Simulation summary

According to r²SCAN, Ca₂MgO₃ (P3̄m1) (at 300 K) has a frequency below which heat is carried (50%) of 160 cm-1 and a frequency below which heat is carried (90%) of 293 cm-1.